Computed values

With DFT (r2SCAN), we obtain for interstitial H in non-crystalline In-Mg oxide of metal ratio In:Mg = 5:1 (charge -1, as a hydroxyl whose O is bonded to Mg at 2.13 Å, Mg at 2.16 Å, In at 2.29 Å, with the next O 2.37 Å from H) (remark: a learned potential made the glass; this method's wavenumbers just missed their lab check) a harmonic O-H stretch wavenumber of 3771 cm-1, a O-H bond length of 0.963 Å and a Bader charge of H of 0.52 e.

Calculations on hydrogen interstitial in a-SnO2 (charge +1, as a hydroxyl whose O is bonded to Sn at 2.07 Å, Sn at 2.14 Å, with the next O 1.62 Å from H) with DFT (r2SCAN) (remark: a learned potential made the glass; this method's wavenumbers just missed their lab check) yield a harmonic O-H stretch wavenumber of 2970 cm-1, a O-H bond length of 1.003 Å and a Bader charge of H of 0.64 e.

Calculations on interstitial H in non-crystalline In-Sn oxide of metal ratio In:Sn = 1:1 (charge -1, as a hydroxyl whose O is bonded to Sn at 2.11 Å, Sn at 2.25 Å, with the next O 2.05 Å from H) with DFT (r2SCAN) (remark: a learned potential made the glass; this method's wavenumbers just missed their lab check) yield a harmonic O-H stretch wavenumber of 3540 cm-1, a O-H bond length of 0.976 Å and a Bader charge of H of 0.60 e.

With DFT (r2SCAN), we obtain for H interstitial in amorphous In-Hf-Zn-O (In:Hf:Zn = 3:1:2) (charge -1, as a hydroxyl whose O is bonded to Hf at 2.22 Å, In at 2.24 Å, with the next O 2.29 Å from H) (remark: a learned potential made the glass; this method's wavenumbers just missed their lab check) a harmonic O-H stretch wavenumber of 3675 cm-1, a O-H bond length of 0.970 Å and a Bader charge of H of 0.58 e.

Calculations on interstitial H in non-crystalline In-W oxide of metal ratio In:W = 5:1 (charge +1, as a hydroxyl whose O is bonded to In at 2.08 Å, In at 2.12 Å, with the next O 1.7 Å from H) with DFT (r2SCAN) (remark: a learned potential made the glass; this method's wavenumbers just missed their lab check) yield a harmonic O-H stretch wavenumber of 3207 cm-1, a O-H bond length of 0.989 Å and a Bader charge of H of 0.64 e.